Formula, Symmetry, Method, Reuss bulk modulus at 300 K by PBEsol [GPa]
UMoC2, Pnma, "PBEsol, Reuss's bound at 300 K", 261.0